{"formula": "(0 1 0)-oriented monoclinic Pb3Se2Te surface", "sg": "#12", "case": "20.2 Å thin film", "xc": "GGA-PBE", "electron affinity (EA) [eV]": 4.24}